Calculated properties

CaCu₂GeSe₄ [I-42m] was studied in DFT (PBEsol), where its formation energy equals -0.6 eV per atom.
Within DFT (PBEsol), a neutral Ag vacancy (site 1 of 7) in Ag14GaSn [Amm2] (32-atom cell, from the pure elements) is found to have a formation energy of 1.1 eV.
Within HSE06+D3, Pd2S3 [Pmmn] is found to have a calculated smallest direct gap of 1.317 eV.
K₂SiP₂ [Ibam] was studied in hybrid DFT (HSE06), where its calculated widest gap near the Fermi level equals 1.965 eV and its calculated gap between filled and empty levels equals 1.965 eV.
Within r²SCAN-L, BaIrPtGa₂ [P4/nmm] (remark: doubtful: it includes the strain energy of another functional's geometry) is found to have a formation energy of -0.7 eV per atom.
A neutral vacancy on the hafnium sublattice (site 4 of 4) in VHf₄TaC₆ [P1] (36 atoms/cell) was studied in DFT (r2SCAN), where its density of states within about 0.4 eV of the Fermi level equals 0.244 states/eV per atom.
Within DFT (r2SCAN), tin at the aluminum position in Ga₃AlN₄ [Fmm2] (on 1 of 4 sublattice sites) is found to have a substitution energy of 5.4 eV.
A (101) film of Mg2Pt4Pd2B (about 9 Å thick ({111} on the underlying cubic axes)) was studied in DFT (LDA), where its work function equals 5.3 eV.
Within TM, a slab cut parallel to the (001) plane of Ni₄Au₂Si₇ (thickness ≈ 8 Å, Pd substituted for the outermost Ni) is found to have a density of states within about 0.2 eV of the Fermi level of 0.404 states/eV per atom.
Within DFT (LDA), selenium at the oxygen position in AgSO₄ [I-4] (on 1 of 16 sublattice sites) is found to have a density of states within about 0.4 eV of the Fermi level of 0.332 states/eV per atom.
Within DFT (LDA), a neutral copper-on-iridium antisite in IrAgCu₆ [P4/mmm] (vs. pure elements, 32 atoms/cell) (remark: doubtful: it includes the strain energy of another functional's geometry) is found to have a formation energy of -0.5 eV.
the (100) Cs₂CuBrCl₆ surface [I4/mmm] (t_film = 15.0 Å) was studied in hybrid DFT (HSE06), where its calculated band gap equals 1.6 eV.
Within rSCAN, MgHgGePbP₄ [I-4] is found to have a volume of 24 Å³ per atom.
SrLaO4 [Cm] was studied in DFT (r2SCAN), where its volume equals 16 Å³ per atom.
Within MACE-MPA-0 (machine-learned potential), the (110) surface of Sc3Ni2Ga [P4/mmm] (9.0 Å film) is found to have a surface energy of 1.1 J/m².
Within LMBJ, the neutral calcium self-interstitial in CaBiBS₄ [P-1] (28 atoms/cell) is found to have a calculated widest gap near the Fermi level of 1.887 eV and a calculated gap between filled and empty levels of 1.887 eV.
Within MACE-MPA-0+D3(BJ) (machine-learned potential), ruthenium at the gallium position (site 2 of 2) in gamma-GaSe (on 1 of 14 sublattice sites) is found to have a substitution energy of 2.6 eV.
TaNb₂Si₂ [P4/mbm] was studied in DFT (LDA) (remark: doubtful: it includes the strain energy of another functional's geometry), where its formation energy equals -0.7 eV per atom.
La₂Hf [Immm] was studied in MS0, where its volume equals 29 Å³ per atom.
the (100) LaAuGaAl₂ surface [Imm2] (t_film = 6.5 Å) was studied in SCAN+rVV10 (remark: doubtful: it includes the strain energy of another functional's geometry), where its surface energy equals 1.4 J/m².
Within HISS, the (101) Ti₃Sb surface [I4/mcm] (t_film = 7.0 Å) is found to have a work function of 3.6 eV.
The (100) surface of Cs2SnBrI3 [Immm] (14.4 Å film) was studied in DFT (PBEsol), where its ionization energy equals 4.5 eV.
Within SevenNet-0 (machine-learned potential), magnesium at the titanium position in TiTa₂Sb [P4₂/mmc] (on 1 of 8 sublattice sites) is found to have a substitution energy of 1.3 eV.
IrCo₇ [R-3m] was studied in DFT (PBEsol), where its magnetic moment equals 1.4 μB per atom.